Simulation summary

Calculations on a free-standing 2.9 nm thick (110) film of Mo [Im-3m] (13 atomic layers, with 7.1 H atoms/nm² adsorbed in an ordered layer on the top face, 300 K, current along [1-1-1], by projection on atomic spheres) with r2SCAN yield a share of the ballistic conductance (layer 12 from the top) of 6.4 % and a share of the ballistic conductance (layer 13 from the top) of 12.3 %.
With r2SCAN, we obtain for a free-standing 1.18 nm diameter [0001] nanowire of molybdenum phosphide [#187] (longitudinal transport at 300 K, one 24-atom Mo₁₂P₁₂ unit per period, from projections onto atom-centered spheres) (remark: another spin state competes) a share of the ballistic conductance (on the undercoordinated atoms) of 60.0 %.